First-principles data

Task: estimate the PBEsol result for a Nb substitutional on W in Ti₂WO₆ (C222, no. 21) (sublattice concentration 1/4) (remark: doubtful).
Answer: energy of substitution -2.84 eV

Q: What does r2SCAN give for Lu₂SiGeO₇ (Cm, no. 8)?
A: The volume per atom is 13.1 Å3/atom.

Task: estimate the r2SCAN result for In₃AgAuPtY₃ (P3, no. 143).
Answer: a-axis lattice constant 7.851 Å and length of lattice vector c 3.776 Å

Task: estimate the r2SCAN result for a neutral Pd vacancy (site 2 of 2) in Sc5Pd4Zn (P4/mmm) (40-atom cell).
Answer: density of states N(E) averaged over approximately E_F ± 0.4 eV 0.703 states/eV per atom

Q: What does LAK give for a neutral Al monovacancy (12-fold site) in Al₂Fe (Fd3̄m, no. 227) (Al-rich environment, 24 atoms per supercell) (remark: doubtful: it includes the strain energy of another functional's geometry)?
A: The energy of formation is 1.85 eV.

Task: estimate the TASK result for the (100) face of Hg₂As₃Br (C2/c, no. 15) (slab thickness = 8.0 Å).
Answer: valence band maximum below the vacuum level 5.32 eV

Q: What does r²SCAN+SOC give for the (110) face of Ir₂Sc₃Mg (P4/mmm, no. 123) (slab thickness = 4.4 Å)?
A: The density of states N(E) averaged over approximately E_F ± 0.2 eV is 0.767 states/eV per atom.

Q: What does r²SCAN+SOC give for a Sb substitutional on Si in AlCo₂Si₂ (P3̄m1, no. 164) (sublattice concentration 1/18) (remark: doubtful: it includes the strain energy of another functional's geometry)?
A: The energy of substitution is 1.74 eV.